Relaxed structures from a DFT study of the reaction CH3* + H* → CH2* + H2(g) (elimination from an adsorbed fragment; the group's H leaves with the other site's H) at the two atoms of one dimer (Si-CH3 and Si-H) on otherwise H-covered 3C-SiC(001)-2×1

They can include metastable forms and reference structures, such as a clean host or a free molecule. Learned potentials proposed many of the starting structures, and made any amorphous part.

A slab (C49H32Si64), relaxed in r2SCAN+rVV10 with the first 48 atoms held:
145
Lattice="12.311 0 0 0 12.311 0 0 0 25" pbc="T T F"
H 1.539 1.739 6
H 4.617 1.739 6
H 7.694 1.739 6
H 10.772 1.739 6
H 1.539 4.416 6
H 4.617 4.416 6
H 7.694 4.416 6
H 10.772 4.416 6
H 1.539 7.895 6
H 4.617 7.895 6
H 7.694 7.895 6
H 10.772 7.895 6
H 1.539 10.572 6
H 4.617 10.572 6
H 7.694 10.572 6
H 10.772 10.572 6
Si 1.539 1.21 7.393
Si 4.617 1.21 7.393
Si 7.694 1.21 7.393
Si 10.772 1.21 7.393
Si 1.539 4.946 7.393
Si 4.617 4.946 7.393
Si 7.694 4.946 7.393
Si 10.772 4.946 7.393
Si 1.539 7.365 7.393
Si 4.617 7.365 7.393
Si 7.694 7.365 7.393
Si 10.772 7.365 7.393
Si 1.539 11.101 7.393
Si 4.617 11.101 7.393
Si 7.694 11.101 7.393
Si 10.772 11.101 7.393
C 0 1.539 8.399
C 3.078 1.539 8.399
C 6.156 1.539 8.399
C 9.233 1.539 8.399
C 0 4.617 8.399
C 3.078 4.617 8.399
C 6.156 4.617 8.399
C 9.233 4.617 8.399
C 0 7.694 8.399
C 3.078 7.694 8.399
C 6.156 7.694 8.399
C 9.233 7.694 8.399
C 0 10.772 8.399
C 3.078 10.772 8.399
C 6.156 10.772 8.399
C 9.233 10.772 8.399
Si 3.09 0 9.526
Si 6.144 0 9.526
Si 9.245 0 9.526
Si 12.299 0 9.526
Si 3.089 3.078 9.456
Si 6.148 3.079 9.457
Si 9.241 3.079 9.457
Si 12.3 3.078 9.456
Si 3.09 6.156 9.528
Si 6.144 6.156 9.527
Si 9.244 6.156 9.527
Si 12.299 6.155 9.528
Si 3.089 9.233 9.456
Si 6.148 9.232 9.457
Si 9.241 9.232 9.457
Si 12.3 9.233 9.456
C 1.539 3.079 10.535
C 7.695 3.087 10.538
C 1.539 9.232 10.535
C 7.694 9.224 10.538
C 1.539 0 10.575
C 4.616 0 10.626
C 7.694 0 10.575
C 10.773 0 10.626
C 4.617 3.076 10.584
C 10.771 3.075 10.584
C 1.539 6.155 10.577
C 4.617 6.156 10.63
C 7.695 6.156 10.576
C 10.771 6.156 10.63
C 4.617 9.235 10.584
C 10.771 9.236 10.584
Si 1.539 1.552 11.623
Si 7.694 1.556 11.621
Si 1.539 4.604 11.627
Si 7.695 4.623 11.64
Si 1.539 7.706 11.627
Si 7.694 7.688 11.64
Si 1.539 10.759 11.623
Si 7.694 10.755 11.621
Si 10.773 1.55 11.716
Si 4.616 1.55 11.716
Si 4.617 4.598 11.714
Si 10.772 4.597 11.713
Si 4.617 7.714 11.714
Si 10.772 7.714 11.713
Si 4.616 10.761 11.716
Si 10.773 10.761 11.716
C 0.02 1.545 12.759
C 3.057 1.545 12.759
C 6.173 1.544 12.757
C 9.215 1.544 12.757
C 0.017 4.608 12.761
C 3.06 4.609 12.761
C 6.179 4.612 12.767
C 9.211 4.611 12.767
C 0.017 7.703 12.761
C 3.06 7.702 12.761
C 6.179 7.7 12.767
C 9.211 7.7 12.767
C 0.02 10.766 12.759
C 3.057 10.766 12.759
C 6.173 10.767 12.757
C 9.215 10.767 12.757
Si 0.348 0 13.788
Si 2.73 0 13.788
Si 6.504 0 13.786
Si 8.885 0 13.786
Si 0.347 3.077 13.806
Si 2.73 3.077 13.806
Si 6.506 3.073 13.801
Si 8.882 3.072 13.801
Si 0.336 6.155 13.792
Si 2.74 6.156 13.794
Si 6.211 6.156 13.842
Si 9.177 6.156 13.839
Si 0.347 9.234 13.806
Si 2.73 9.234 13.806
Si 6.506 9.239 13.801
Si 8.882 9.239 13.801
C 7.695 6.156 15.011
H 3.439 0 15.093
H 5.796 0 15.092
H 9.593 0 15.092
H 11.95 0 15.093
H 3.449 3.076 15.106
H 5.804 3.083 15.112
H 9.585 3.083 15.112
H 11.939 3.076 15.106
H 3.416 6.156 15.119
H 11.961 6.156 15.112
H 3.449 9.235 15.106
H 5.804 9.229 15.113
H 9.585 9.228 15.112
H 11.94 9.235 15.106
H 7.694 5.273 15.654
H 7.695 7.038 15.654

A slab (C49H32Si64), relaxed in r2SCAN+rVV10 with the first 48 atoms held:
145
Lattice="12.311 0 0 0 12.311 0 0 0 25" pbc="T T F"
H 1.539 1.739 6
H 4.617 1.739 6
H 7.694 1.739 6
H 10.772 1.739 6
H 1.539 4.416 6
H 4.617 4.416 6
H 7.694 4.416 6
H 10.772 4.416 6
H 1.539 7.895 6
H 4.617 7.895 6
H 7.694 7.895 6
H 10.772 7.895 6
H 1.539 10.572 6
H 4.617 10.572 6
H 7.694 10.572 6
H 10.772 10.572 6
Si 1.539 1.21 7.393
Si 4.617 1.21 7.393
Si 7.694 1.21 7.393
Si 10.772 1.21 7.393
Si 1.539 4.946 7.393
Si 4.617 4.946 7.393
Si 7.694 4.946 7.393
Si 10.772 4.946 7.393
Si 1.539 7.365 7.393
Si 4.617 7.365 7.393
Si 7.694 7.365 7.393
Si 10.772 7.365 7.393
Si 1.539 11.101 7.393
Si 4.617 11.101 7.393
Si 7.694 11.101 7.393
Si 10.772 11.101 7.393
C 0 1.539 8.399
C 3.078 1.539 8.399
C 6.156 1.539 8.399
C 9.233 1.539 8.399
C 0 4.617 8.399
C 3.078 4.617 8.399
C 6.156 4.617 8.399
C 9.233 4.617 8.399
C 0 7.694 8.399
C 3.078 7.694 8.399
C 6.156 7.694 8.399
C 9.233 7.694 8.399
C 0 10.772 8.399
C 3.078 10.772 8.399
C 6.156 10.772 8.399
C 9.233 10.772 8.399
Si 3.09 0 9.527
Si 6.144 0 9.528
Si 9.246 0 9.525
Si 12.299 0 9.526
Si 3.089 3.078 9.457
Si 6.145 3.08 9.461
Si 9.243 3.077 9.455
Si 12.3 3.077 9.455
Si 3.089 6.156 9.528
Si 6.142 6.156 9.528
Si 9.244 6.156 9.521
Si 12.3 6.156 9.524
Si 3.089 9.233 9.457
Si 6.145 9.231 9.461
Si 9.243 9.234 9.455
Si 12.3 9.234 9.455
C 1.541 3.078 10.535
C 7.696 3.085 10.54
C 1.541 9.233 10.535
C 7.697 9.226 10.54
C 1.54 0 10.576
C 4.616 0 10.629
C 7.696 0 10.574
C 10.773 0 10.625
C 4.615 3.08 10.593
C 10.77 3.073 10.577
C 1.539 6.155 10.577
C 4.615 6.155 10.635
C 7.695 6.156 10.572
C 10.77 6.156 10.615
C 4.615 9.231 10.593
C 10.77 9.238 10.577
Si 1.539 1.552 11.624
Si 7.698 1.553 11.622
Si 1.535 4.604 11.626
Si 7.702 4.619 11.632
Si 1.535 7.707 11.626
Si 7.703 7.692 11.632
Si 1.54 10.759 11.624
Si 7.698 10.758 11.622
Si 4.617 1.551 11.721
Si 10.772 1.551 11.713
Si 4.612 4.606 11.728
Si 10.762 4.601 11.695
Si 4.612 7.705 11.728
Si 10.762 7.71 11.695
Si 4.617 10.76 11.721
Si 10.772 10.76 11.713
C 0.003 4.601 12.738
C 0.003 7.71 12.738
C 0.018 1.544 12.756
C 3.057 1.547 12.764
C 6.179 1.544 12.755
C 9.216 1.547 12.757
C 3.05 4.617 12.781
C 6.187 4.608 12.764
C 9.223 4.631 12.764
C 3.05 7.694 12.781
C 6.187 7.703 12.764
C 9.223 7.68 12.764
C 0.019 10.767 12.756
C 3.057 10.764 12.764
C 6.179 10.766 12.755
C 9.216 10.764 12.757
Si 0.345 0 13.787
Si 2.727 0 13.792
Si 6.508 0 13.786
Si 8.889 0 13.786
Si 0.337 3.08 13.798
Si 2.72 3.076 13.813
Si 6.515 3.07 13.805
Si 8.894 3.086 13.802
Si 0.279 6.156 13.756
Si 2.679 6.156 13.812
Si 6.312 6.155 13.819
Si 0.337 9.231 13.798
Si 2.72 9.235 13.813
Si 6.515 9.241 13.805
Si 8.894 9.225 13.802
Si 8.985 6.155 13.885
H 11.775 6.155 15.011
H 3.434 0 15.098
H 5.795 0 15.089
H 9.596 0 15.093
H 11.946 0 15.091
H 5.788 3.04 15.098
H 3.428 3.073 15.119
H 9.602 3.074 15.106
H 11.927 3.086 15.096
H 3.428 9.238 15.119
H 9.602 9.237 15.105
H 11.927 9.225 15.096
H 5.788 9.271 15.098
H 3.177 6.155 15.207
C 5.473 6.155 15.352
H 5.3 5.242 15.912
H 5.3 7.066 15.914

A slab (C49H32Si64), relaxed in r2SCAN+rVV10 with the first 48 atoms held:
145
Lattice="12.311 0 0 0 12.311 0 0 0 25" pbc="T T F"
H 1.539 1.739 6
H 4.617 1.739 6
H 7.694 1.739 6
H 10.772 1.739 6
H 1.539 4.416 6
H 4.617 4.416 6
H 7.694 4.416 6
H 10.772 4.416 6
H 1.539 7.895 6
H 4.617 7.895 6
H 7.694 7.895 6
H 10.772 7.895 6
H 1.539 10.572 6
H 4.617 10.572 6
H 7.694 10.572 6
H 10.772 10.572 6
Si 1.539 1.21 7.393
Si 4.617 1.21 7.393
Si 7.694 1.21 7.393
Si 10.772 1.21 7.393
Si 1.539 4.946 7.393
Si 4.617 4.946 7.393
Si 7.694 4.946 7.393
Si 10.772 4.946 7.393
Si 1.539 7.365 7.393
Si 4.617 7.365 7.393
Si 7.694 7.365 7.393
Si 10.772 7.365 7.393
Si 1.539 11.101 7.393
Si 4.617 11.101 7.393
Si 7.694 11.101 7.393
Si 10.772 11.101 7.393
C 0 1.539 8.399
C 3.078 1.539 8.399
C 6.156 1.539 8.399
C 9.233 1.539 8.399
C 0 4.617 8.399
C 3.078 4.617 8.399
C 6.156 4.617 8.399
C 9.233 4.617 8.399
C 0 7.694 8.399
C 3.078 7.694 8.399
C 6.156 7.694 8.399
C 9.233 7.694 8.399
C 0 10.772 8.399
C 3.078 10.772 8.399
C 6.156 10.772 8.399
C 9.233 10.772 8.399
Si 3.09 0 9.526
Si 6.144 0 9.526
Si 9.246 0 9.525
Si 12.3 0 9.526
Si 3.09 3.078 9.457
Si 6.144 3.079 9.458
Si 9.243 3.078 9.456
Si 12.3 3.077 9.455
Si 3.091 6.156 9.528
Si 6.143 6.156 9.528
Si 9.244 6.156 9.526
Si 12.299 6.156 9.525
Si 3.09 9.233 9.457
Si 6.144 9.232 9.458
Si 9.243 9.233 9.456
Si 12.3 9.234 9.455
C 1.539 3.078 10.534
C 7.693 3.081 10.536
C 1.539 9.233 10.534
C 7.693 9.23 10.536
C 1.54 0 10.576
C 4.616 0 10.628
C 7.696 0 10.572
C 10.773 0 10.626
C 4.616 3.08 10.59
C 10.772 3.075 10.582
C 1.539 6.156 10.575
C 4.617 6.156 10.633
C 7.693 6.156 10.577
C 10.772 6.155 10.623
C 4.616 9.231 10.59
C 10.772 9.236 10.582
Si 1.54 1.552 11.623
Si 7.696 1.552 11.62
Si 1.537 4.604 11.623
Si 7.694 4.61 11.632
Si 1.537 7.707 11.623
Si 7.693 7.701 11.632
Si 1.54 10.759 11.623
Si 7.696 10.759 11.62
Si 4.617 1.551 11.717
Si 10.773 1.551 11.715
Si 4.616 4.606 11.726
Si 10.772 4.601 11.707
Si 4.616 7.705 11.726
Si 10.771 7.71 11.707
Si 4.617 10.76 11.717
Si 10.773 10.76 11.715
C 0.02 1.545 12.758
C 3.059 1.546 12.761
C 6.178 1.543 12.754
C 9.215 1.544 12.756
C 0.015 4.607 12.751
C 3.052 4.613 12.766
C 6.177 4.61 12.774
C 9.221 4.606 12.754
C 0.015 7.704 12.751
C 3.052 7.698 12.766
C 6.177 7.701 12.774
C 9.221 7.705 12.754
C 0.02 10.766 12.758
C 3.059 10.765 12.761
C 6.178 10.768 12.754
C 9.215 10.767 12.756
Si 0.348 0 13.788
Si 2.729 0 13.79
Si 6.506 0 13.785
Si 8.887 0 13.786
Si 0.344 3.078 13.802
Si 2.726 3.078 13.807
Si 6.509 3.068 13.804
Si 8.891 3.076 13.803
Si 0.314 6.155 13.778
Si 2.702 6.155 13.794
Si 6.478 6.156 13.817
Si 8.902 6.156 13.794
Si 0.344 9.233 13.802
Si 2.726 9.233 13.807
Si 6.509 9.243 13.804
Si 8.89 9.235 13.803
H 3.437 0 15.096
H 5.794 0 15.089
H 9.596 0 15.091
H 11.949 0 15.093
H 5.793 3.029 15.103
H 3.441 3.081 15.11
H 9.606 3.071 15.104
H 11.938 3.081 15.102
H 3.369 6.155 15.122
H 11.869 6.155 15.062
H 3.441 9.23 15.11
H 9.606 9.24 15.104
H 11.938 9.229 15.102
H 5.793 9.282 15.103
C 5.708 6.156 15.462
H 5.525 5.242 16.017
H 5.524 7.069 16.017
